Relaxed structures from a DFT study of CH3 adsorbed on Al/Co-terminated CoAl(110) precovered with 7.7 CH3 per nm²

They can include metastable forms and reference structures, such as a clean host or a free molecule. Learned potentials proposed many of the starting structures, and made any amorphous part.

A slab (Al32C8Co32H24), relaxed in rev-vdW-DF2 with the first 32 atoms held:
96
Lattice="9.8332 0 0 -3.2777 9.2708 0 0 0 22.5" pbc="T T F"
Al 0 0 6
Co 2.458 0 6
Al 4.917 0 6
Co 7.375 0 6
Co -0.819 2.318 6
Al 1.639 2.318 6
Co 4.097 2.318 6
Al 6.555 2.318 6
Al -1.639 4.635 6
Co 0.819 4.635 6
Al 3.278 4.635 6
Co 5.736 4.635 6
Co -2.458 6.953 6
Al 0 6.953 6
Co 2.458 6.953 6
Al 4.917 6.953 6
Co 0.819 1.159 8.007
Al 3.278 1.159 8.007
Co 5.736 1.159 8.007
Al 8.194 1.159 8.007
Al 0 3.477 8.007
Co 2.458 3.477 8.007
Al 4.917 3.477 8.007
Co 7.375 3.477 8.007
Co -0.819 5.794 8.007
Al 1.639 5.794 8.007
Co 4.097 5.794 8.007
Al 6.555 5.794 8.007
Al -1.639 8.112 8.007
Co 0.819 8.112 8.007
Al 3.278 8.112 8.007
Co 5.736 8.112 8.007
Al 4.905 0.009 10.032
Co 7.35 0.018 9.989
Al 9.821 0.009 10.032
Co -0.806 2.308 9.999
Al 1.627 2.326 10.032
Co 4.072 2.335 9.989
Al 6.543 2.326 10.032
Al 3.265 4.644 10.032
Co 5.749 4.626 9.999
Al 8.182 4.644 10.032
Co 0.794 4.653 9.989
Co 2.471 6.944 9.999
Al -0.012 6.962 10.032
Al 4.904 6.962 10.032
Co 7.35 6.971 9.989
Co -0.806 9.262 9.999
Co 0.811 1.165 11.98
Al 3.232 1.195 12.035
Al 8.145 1.19 12.035
Al -0.045 3.513 12.035
Al 4.867 3.508 12.034
Co 7.366 3.483 11.98
Al 1.59 5.825 12.035
Co 4.088 5.801 11.98
Al 6.51 5.83 12.035
Al -1.688 8.143 12.034
Co 0.811 8.118 11.98
Al 3.232 8.148 12.035
Co 5.655 1.216 12.053
Co 2.377 3.534 12.053
Co -0.9 5.852 12.053
Co 5.655 8.169 12.053
C 1.639 0.581 13.795
C 8.194 2.898 13.794
C 4.916 5.216 13.795
C 1.639 7.533 13.794
C 5.527 1.307 14.08
C 2.249 3.625 14.079
C -1.028 5.942 14.08
C 5.528 8.26 14.079
H 2.582 0.983 14.216
H 8.129 1.876 14.217
H -0.697 3.301 14.216
H 4.852 4.193 14.216
H 5.859 5.618 14.216
H 1.573 6.511 14.217
H 2.581 7.936 14.216
H -1.703 8.829 14.217
H 0.833 1.15 14.29
H 7.388 3.468 14.286
H 4.111 5.785 14.29
H 0.832 8.103 14.286
H 8.904 0 14.503
H 6.36 0.719 14.505
H 4.608 0.876 14.504
H 5.626 2.318 14.503
H 3.082 3.037 14.503
H 1.33 3.194 14.504
H 2.348 4.636 14.503
H -0.196 5.354 14.505
H -1.948 5.511 14.504
H -0.93 6.953 14.503
H 6.361 7.672 14.503
H 4.609 7.828 14.504

A slab (Al32C8Co32H24), relaxed in rev-vdW-DF2 with the first 32 atoms held:
96
Lattice="9.8332 0 0 -3.2777 9.2708 0 0 0 22.5" pbc="T T F"
Al 0 0 6
Co 2.458 0 6
Al 4.917 0 6
Co 7.375 0 6
Co -0.819 2.318 6
Al 1.639 2.318 6
Co 4.097 2.318 6
Al 6.555 2.318 6
Al -1.639 4.635 6
Co 0.819 4.635 6
Al 3.278 4.635 6
Co 5.736 4.635 6
Co -2.458 6.953 6
Al 0 6.953 6
Co 2.458 6.953 6
Al 4.917 6.953 6
Co 0.819 1.159 8.007
Al 3.278 1.159 8.007
Co 5.736 1.159 8.007
Al 8.194 1.159 8.007
Al 0 3.477 8.007
Co 2.458 3.477 8.007
Al 4.917 3.477 8.007
Co 7.375 3.477 8.007
Co -0.819 5.794 8.007
Al 1.639 5.794 8.007
Co 4.097 5.794 8.007
Al 6.555 5.794 8.007
Al -1.639 8.112 8.007
Co 0.819 8.112 8.007
Al 3.278 8.112 8.007
Co 5.736 8.112 8.007
Co 7.361 0.01 9.999
Co -0.795 2.301 9.99
Al 1.65 2.31 10.033
Co 4.083 2.328 9.999
Al 6.566 2.31 10.033
Al -1.628 4.628 10.033
Co 0.806 4.645 9.999
Al 3.289 4.627 10.033
Co 5.76 4.618 9.99
Al 0.011 6.945 10.033
Co 2.482 6.936 9.99
Al 4.928 6.946 10.033
Co 7.361 6.963 9.999
Al -3.267 9.263 10.033
Co -0.795 9.254 9.99
Al 1.65 9.263 10.033
Al 3.323 1.124 12.036
Al 8.242 1.128 12.036
Co 5.744 1.153 11.981
Al 0.045 3.442 12.036
Al 4.964 3.446 12.036
Co 2.466 3.471 11.981
Co -0.812 5.789 11.981
Al 1.687 5.764 12.036
Al 6.6 5.759 12.035
Al -1.591 8.081 12.036
Al 3.323 8.077 12.036
Co 5.744 8.106 11.981
Co 0.899 1.103 12.054
Co 7.454 3.42 12.054
Co 4.177 5.738 12.054
Co 0.899 8.056 12.054
C 4.915 1.74 13.795
C 1.637 4.057 13.794
C -1.64 6.375 13.794
C 4.915 8.692 13.794
C 1.025 1.013 14.081
C 7.58 3.332 14.081
C 4.302 5.649 14.081
C 1.025 7.967 14.081
H 8.259 0.443 14.218
H 3.974 1.337 14.218
H 4.981 2.762 14.218
H 0.696 3.654 14.218
H 1.704 5.079 14.218
H 7.251 5.973 14.218
H -1.574 7.397 14.218
H 3.973 8.289 14.218
H 5.722 1.169 14.285
H 2.444 3.486 14.284
H -0.834 5.805 14.285
H 5.722 8.121 14.285
H 0.926 0.002 14.504
H 1.946 1.443 14.504
H 0.194 1.601 14.508
H 7.482 2.321 14.504
H 8.501 3.762 14.504
H 6.749 3.919 14.508
H 4.204 4.637 14.504
H 5.223 6.078 14.504
H 3.472 6.237 14.508
H 0.927 6.955 14.504
H 1.946 8.397 14.504
H 0.194 8.554 14.508

A slab (Al32C8Co32H24), relaxed in rev-vdW-DF2 with the first 32 atoms held:
96
Lattice="9.8332 0 0 -3.2777 9.2708 0 0 0 22.5" pbc="T T F"
Al 0 0 6
Co 2.458 0 6
Al 4.917 0 6
Co 7.375 0 6
Co -0.819 2.318 6
Al 1.639 2.318 6
Co 4.097 2.318 6
Al 6.555 2.318 6
Al -1.639 4.635 6
Co 0.819 4.635 6
Al 3.278 4.635 6
Co 5.736 4.635 6
Co -2.458 6.953 6
Al 0 6.953 6
Co 2.458 6.953 6
Al 4.917 6.953 6
Co 0.819 1.159 8.007
Al 3.278 1.159 8.007
Co 5.736 1.159 8.007
Al 8.194 1.159 8.007
Al 0 3.477 8.007
Co 2.458 3.477 8.007
Al 4.917 3.477 8.007
Co 7.375 3.477 8.007
Co -0.819 5.794 8.007
Al 1.639 5.794 8.007
Co 4.097 5.794 8.007
Al 6.555 5.794 8.007
Al -1.639 8.112 8.007
Co 0.819 8.112 8.007
Al 3.278 8.112 8.007
Co 5.736 8.112 8.007
Al 4.905 0.008 10.033
Co 7.35 0.017 9.99
Al 9.821 0.008 10.033
Co -0.806 2.308 9.999
Al 1.627 2.325 10.033
Co 4.072 2.335 9.99
Al 6.543 2.325 10.033
Al 3.266 4.643 10.033
Co 5.749 4.625 9.999
Al 8.182 4.643 10.033
Co 0.795 4.652 9.99
Co 2.471 6.943 9.999
Al -0.012 6.961 10.033
Al 4.904 6.961 10.033
Co 7.35 6.97 9.99
Co -0.806 9.261 9.999
Co 0.81 1.163 11.982
Al 3.232 1.194 12.035
Al 8.145 1.189 12.036
Al -0.046 3.512 12.035
Al 4.868 3.506 12.036
Co 7.366 3.48 11.982
Al 1.59 5.824 12.036
Co 4.088 5.798 11.982
Al 6.51 5.829 12.035
Al -1.688 8.142 12.036
Co 0.81 8.116 11.981
Al 3.232 8.147 12.035
Co 5.654 1.213 12.055
Co 2.376 3.531 12.055
Co -0.902 5.848 12.055
Co 5.654 8.166 12.055
C 1.633 0.568 13.794
C 8.189 2.885 13.795
C 4.911 5.203 13.795
C 1.634 7.521 13.794
C 5.525 1.294 14.082
C 2.246 3.611 14.082
C -1.03 5.928 14.082
C 5.523 8.247 14.082
H 2.574 0.971 14.218
H 8.126 1.861 14.214
H -0.703 3.288 14.218
H 4.848 4.179 14.215
H 5.852 5.606 14.219
H 1.571 6.497 14.214
H 2.575 7.924 14.217
H -1.708 8.815 14.214
H 0.824 1.133 14.288
H 7.381 3.451 14.289
H 4.102 5.768 14.289
H 0.826 8.086 14.289
H 6.358 0.706 14.506
H 4.606 0.86 14.505
H 5.622 2.304 14.508
H 3.079 3.024 14.506
H 1.327 3.177 14.504
H 2.342 4.621 14.508
H -0.198 5.34 14.506
H 7.884 5.495 14.505
H -0.933 6.938 14.508
H 6.357 7.659 14.505
H 4.605 7.812 14.504
H 5.619 9.257 14.508

A slab (Al32C8Co32H24), relaxed in rev-vdW-DF2 with the first 32 atoms held:
96
Lattice="9.8332 0 0 -3.2777 9.2708 0 0 0 22.5" pbc="T T F"
Al 0 0 6
Co 2.458 0 6
Al 4.917 0 6
Co 7.375 0 6
Co -0.819 2.318 6
Al 1.639 2.318 6
Co 4.097 2.318 6
Al 6.555 2.318 6
Al -1.639 4.635 6
Co 0.819 4.635 6
Al 3.278 4.635 6
Co 5.736 4.635 6
Co -2.458 6.953 6
Al 0 6.953 6
Co 2.458 6.953 6
Al 4.917 6.953 6
Co 0.819 1.159 8.007
Al 3.278 1.159 8.007
Co 5.736 1.159 8.007
Al 8.194 1.159 8.007
Al 0 3.477 8.007
Co 2.458 3.477 8.007
Al 4.917 3.477 8.007
Co 7.375 3.477 8.007
Co -0.819 5.794 8.007
Al 1.639 5.794 8.007
Co 4.097 5.794 8.007
Al 6.555 5.794 8.007
Al -1.639 8.112 8.007
Co 0.819 8.112 8.007
Al 3.278 8.112 8.007
Co 5.736 8.112 8.007
Al 4.905 0.008 10.033
Co 7.35 0.017 9.99
Al 9.822 0.008 10.033
Co -0.806 2.308 9.999
Al 1.627 2.326 10.033
Co 4.073 2.335 9.99
Al 6.544 2.326 10.033
Al 3.266 4.643 10.033
Co 5.75 4.626 9.999
Al 8.183 4.643 10.033
Co 0.795 4.652 9.99
Co 2.472 6.943 9.999
Al -0.011 6.962 10.033
Al 4.905 6.961 10.033
Co 7.351 6.97 9.99
Co -0.806 9.261 10
Co 0.811 1.164 11.981
Al 3.233 1.194 12.034
Al 8.146 1.189 12.034
Al -0.045 3.512 12.035
Al 4.869 3.507 12.035
Co 7.368 3.482 11.982
Al 1.591 5.824 12.034
Co 4.089 5.8 11.981
Al 6.511 5.83 12.034
Al -1.687 8.142 12.035
Co 0.812 8.118 11.982
Al 3.233 8.147 12.036
Co 5.657 1.216 12.055
Co 2.378 3.533 12.054
Co -0.899 5.851 12.055
Co 5.656 8.168 12.055
C 1.642 0.574 13.792
C 8.201 2.898 13.794
C 4.919 5.21 13.793
C 1.644 7.534 13.794
C 5.533 1.307 14.082
C 2.254 3.618 14.081
C -1.022 5.942 14.082
C 5.533 8.253 14.082
H 2.585 0.975 14.214
H 8.139 1.875 14.215
H -0.691 3.302 14.216
H 4.854 4.187 14.214
H 5.863 5.61 14.214
H 1.582 6.511 14.215
H 2.587 7.938 14.216
H -1.701 8.822 14.214
H 0.837 1.144 14.285
H 7.394 3.466 14.287
H 4.115 5.779 14.288
H 0.838 8.102 14.289
H 6.368 0.721 14.506
H 4.615 0.875 14.506
H 5.63 2.318 14.505
H 3.086 3.028 14.506
H 1.334 3.187 14.505
H 2.353 4.628 14.506
H -0.188 5.356 14.506
H -1.94 5.509 14.506
H -0.926 6.953 14.505
H 6.364 7.663 14.506
H 4.612 7.824 14.505
H 5.633 9.264 14.506

A slab (Al32C8Co32H24), relaxed in rev-vdW-DF2 with the first 32 atoms held:
96
Lattice="9.8332 0 0 -3.2777 9.2708 0 0 0 22.5" pbc="T T F"
Al 0 0 6
Co 2.458 0 6
Al 4.917 0 6
Co 7.375 0 6
Co -0.819 2.318 6
Al 1.639 2.318 6
Co 4.097 2.318 6
Al 6.555 2.318 6
Al -1.639 4.635 6
Co 0.819 4.635 6
Al 3.278 4.635 6
Co 5.736 4.635 6
Co -2.458 6.953 6
Al 0 6.953 6
Co 2.458 6.953 6
Al 4.917 6.953 6
Co 0.819 1.159 8.007
Al 3.278 1.159 8.007
Co 5.736 1.159 8.007
Al 8.194 1.159 8.007
Al 0 3.477 8.007
Co 2.458 3.477 8.007
Al 4.917 3.477 8.007
Co 7.375 3.477 8.007
Co -0.819 5.794 8.007
Al 1.639 5.794 8.007
Co 4.097 5.794 8.007
Al 6.555 5.794 8.007
Al -1.639 8.112 8.007
Co 0.819 8.112 8.007
Al 3.278 8.112 8.007
Co 5.736 8.112 8.007
Co 7.361 0.01 9.999
Co -0.796 2.3 9.989
Al 1.65 2.309 10.033
Co 4.083 2.327 9.999
Al 6.567 2.31 10.033
Al -1.628 4.627 10.033
Co 0.806 4.645 9.999
Al 3.289 4.628 10.033
Co 5.76 4.618 9.989
Al 0.011 6.945 10.033
Co 2.482 6.936 9.989
Al 4.928 6.945 10.033
Co 7.361 6.963 9.999
Al -3.266 9.263 10.033
Co -0.796 9.254 9.989
Al 1.65 9.263 10.033
Al 3.322 1.123 12.034
Al 8.243 1.129 12.035
Co 5.744 1.154 11.982
Al 0.044 3.441 12.034
Al 4.965 3.446 12.035
Co 2.466 3.472 11.982
Co -0.811 5.79 11.982
Al 1.687 5.764 12.035
Al 6.6 5.758 12.034
Al -1.59 8.082 12.036
Al 3.322 8.076 12.034
Co 5.744 8.107 11.982
Co 0.9 1.103 12.054
Co 7.456 3.421 12.054
Co 4.178 5.738 12.054
Co 0.9 8.056 12.054
C 4.914 1.746 13.793
C 1.636 4.063 13.793
C -1.642 6.382 13.793
C 4.913 8.698 13.793
C 1.022 1.019 14.082
C 7.578 3.339 14.082
C 4.301 5.654 14.081
C 1.023 7.974 14.082
H 8.256 0.45 14.216
H 3.971 1.345 14.214
H 4.979 2.768 14.216
H 0.693 3.661 14.215
H 1.701 5.085 14.216
H 7.249 5.981 14.214
H -1.576 7.404 14.216
H 3.97 8.296 14.215
H 5.719 1.176 14.286
H 2.441 3.493 14.286
H -0.836 5.812 14.286
H 5.719 8.128 14.286
H 0.922 0.009 14.506
H 1.942 1.45 14.505
H 0.191 1.61 14.505
H 7.478 2.329 14.506
H 8.498 3.77 14.505
H 6.746 3.929 14.505
H 4.201 4.644 14.506
H 5.221 6.085 14.505
H 3.469 6.245 14.505
H 0.923 6.964 14.506
H 1.942 8.405 14.505
H 0.191 8.564 14.505
